We ran RPBE//rev-vdW-DF2 on iodine transfer from cyclo[C(CH3)CH(SiI2)CHCHCH]* to the Sc/Si-terminated ScSi(010) surface (forming cyclo[C(CH3)CH(SiI)CHCHCH]* + I*, axes c < a < b) (remark: not checked against measurements; an adsorbate has partly split) and found that its reaction energy at infinite separation of the adsorbed species is -0.38 eV.
When N on O's site with added H near the interface of amorphous Al2O3 on β-Ga2O3(-201) (1.1 Å into the β-Ga2O3 from interface 1) is calculated with DFT-r2SCAN (remark: one site in one model; the passivant doesn't stay bonded at the defect; its depth differs with its charge; not checked against measurements), the energy gain on capture of a free H atom (positive if bound) without change of the charge state +1 is 4.00 eV.
We ran r²SCAN on HSE06 geometries on the Ti_Hf defect in hafnon (hafnium orthosilicate) (charge -2, spin 1, about Cs symmetry, nucleus: O with 1 Si at 1.60 Å, 1 Hf at 2.15 Å and 1 Ti at 2.19 Å, 2.19 Å from the atom with the most spin, mean of 2 alike) (remark: in a test radical the isotropic part was over 25% off the all-electron value) and found that its ¹⁷O isotropic hyperfine coupling constant is 0.44 MHz and its anisotropic ¹⁷O hyperfine coupling constant b (A∥ = a + 2b) is 0.40 MHz.
We ran r²SCAN+rVV10 on EtSH adsorbed on α-cristobalite SiO2(101) with 4.9 Si-H per nm² (not dissociated, surface concentration 0.61E14 cm-2) and found that its Q_Bader(adsorbate), net is 0.01 e and its vacuum energy level shift on adsorption is -0.02 eV.
We ran r²SCAN with half a core hole on an O atom (of a hydroxyl; neighbours Zn at 1.95 Å (which has 4 O), Zn at 1.97 Å (4 O), Zn at 2.03 Å (4 O); H at 1.028 Å; 1.03 Å from the defect) at interstitial H (charge +1; as a hydroxyl; nearest metals Zn at 2.3 Å, Zn at 2.4 Å, Zn at 2.6 Å, Zn at 2.6 Å and Zn at 2.6 Å) in amorphous In-Zn oxide (In:Zn = 1:2) (remark: such values missed their lab check; a learned potential made the glass) and found that its O K-edge XANES onset shift (same atom, with defect minus without) is 2.25 eV and its O K-edge XAS spectral centroid relative to that of the same atom in the absence of the defect is 1.70 eV.
We ran DFT-r2SCAN on gallium(III) nitride (GaN) (F-43m, No. 216) (under uniaxial tension along [100], all other stress components relaxed) and found that its lateral strain ε_lat parallel to [010] at 15% axial extension is -4.0 %, its lateral strain ε_lat parallel to [010] at 17.5% axial extension is -4.4 %, its lateral strain ε_lat parallel to [010] at 20% axial extension is -4.7 %, its lateral strain ε_lat parallel to [010] at 22.5% axial extension is -5.0 %, its lateral strain ε_lat parallel to [010] at 25% axial extension is -5.1 % and its lateral strain ε_lat parallel to [010] at 27.5% axial extension is -5.3 %.
We ran DFT-HSE06 on the Os_Ga defect in zinc blende gallium(III) arsenide (charge 0, spin 1/2, about C3v symmetry, nucleus: As with 4 Ga at 2.45 to 2.46 Å, 6.24 Å from the atom with the most spin, mean of 3 alike) (remark: sensitive to the k-mesh; the isotropic part lacks core polarization; in a test radical the isotropic part was over 25% off the all-electron value) and found that its ⁷⁵As principal hyperfine coupling constant of smallest magnitude is 55.9 MHz, its ⁷⁵As A-tensor principal value (second largest in magnitude) is 56.8 MHz and its ⁷⁵As principal hyperfine coupling constant of largest magnitude is 73.3 MHz.
When the N_O–Vac_Y complex in C-type yttrium(III) oxide (charge -1, spin 1/2, on the Y site with 6 O at a mean 2.28 Å, about C1 symmetry, nucleus: Y with 5 O at 2.14 to 2.29 Å, 3.48 Å from the atom with the most spin) is calculated with DFT-HSE06 (remark: this charge is never the stable one), the local spin population from Voronoi analysis is 0.005 electrons, the local p-channel spin population (PAW-sphere projection) is 0.001 electrons and the integrated d spin density inside the atomic PAW sphere is 0.001 electrons.
We ran RPBE//rev-vdW-DF2 on C5H6(ad) → C5H5(ad) + H(ad) on the (100) facet of Rh (remark: not checked against measurements) and found that its reaction energy at infinite separation of the adsorbed species is -0.64 eV.
We ran DFT-HSE06 on interstitial O near the interfaces of the Si(001)/SiO2/HfO2 stack (0.1 Å into the amorphous SiO2 from interface 2, the first interface of SiO2 with HfO2, bonded to 1 Hf + 1 O + 1 Si at charge 0, bonded to 1 Hf + 1 Si at charge -2) (remark: one site in one model; the defect moves or rebonds away from this site; its depth differs with its charge) and found that its total spin magnetic moment (q = -2) is 0.00 μ_B, its shortest bond length of the O atom, to Si, charge state -2 is 1.594 Å and its q_IAO(O), charge state -2 is -0.84 e.
We ran LAK on interstitial O in a Mo(110)/m-HfO2(010)/Mo(110) stack (in monoclinic HfO2, 6.2 Å from the outermost electrode plane at interface 1, 9.4×10¹³ cm⁻²) (remark: one site in one model; the defect moves or rebonds away from this site) and found that its Bader electron transfer from the defect to the electrode is -0.81 and its Bader charge of the O atom is -1.36 e.
We ran DFT-r2SCAN on an O atom (neighbours Ga at 1.83 Å (which has 4 O), Ga at 1.83 Å (3 O), Zn at 1.97 Å (4 O); 2.88 Å from the defect) at an O vacancy (charge +1; the missing O was bonded to 2 Ga and 1 Zn; nearest metals Ga at 1.9 Å, Zn at 2.5 Å, Zn at 2.9 Å, Ga at 3.2 Å and Ga at 3.5 Å) in a-GaZnO (Ga:Zn = 2:1) (remark: a learned potential made the glass; this form is never the stable one in HSE06) and found that its N_s↑ − N_s↓ in the atom's PAW sphere is 0.008 electrons and its l = 1 projected spin population in the atom's PAW augmentation sphere is 0.068 electrons.